First-principles data

[DFT-PBEsol] BaCo2P2 (I4/mmm, tetragonal) (remark: the magnetic order is undecided): site magnetic moment (max.) = 0.22 Bohr magnetons, volume magnetization μ_0M = 0.07 T, absolute spin polarisation at the Fermi level = 27 %, energy of the lowest non-ferromagnetic order relative to the ferromagnetic state = 0.0 meV per magnetic atom
[r²SCAN+rVV10] K2PuCl6 (C2/m, monoclinic) (remark: the magnetic order is undecided): site magnetic moment (max.) = 3.85 Bohr magnetons, volume magnetization μ_0M = 0.18 T, energy of the lowest non-ferromagnetic order relative to the ferromagnetic state = 0.0 meV per magnetic atom